Computed values

nonpolar o-phase (Pbcn) Hf0.5Zr0.5O2 (100) film with 6 layers of metal ions and vacuum on both sides, bare slab biaxially strained by -3%, Hf and Zr on alternating cation planes, indices based on a 4.9 × 5.7 × 5.2 Å unit cell by r²SCAN+rVV10 (remark: not checked against measurements; the film left that phase as it relaxed, and what it became depends on the search) -> excess normal force per unit width per face along the 5.05 Å cell edge (positive in tension) 2.06 N/m, half the slab's total excess 2D stress perpendicular to the 5.05 Å lattice vector (tensile positive) 8.26 N/m, per-face excess shear stress magnitude along the 5.05 Å cell vector 0.20 N/m